a shorted capacitor of polar (Pca21) Hf0.5Zr0.5O2 (001) between Nb(001) electrodes, 8 cation planes thick, ordered alloy, bcc Nb strained to fit the film, abrupt single-domain model, polarization counted from cubic fluorite by PBEsol on r2SCAN+rVV10 geometries (remark: not checked against measurements) → electric field across the film thickness (negative when opposing the polarisation) -1.5 MV/cm